Computed values

| Formula | Space group | Functional | Volume [Å³ per atom] |
|---|---|---|---|
| HgRbCsO2 | I4mm, no. 107 | PBEsol | 26 |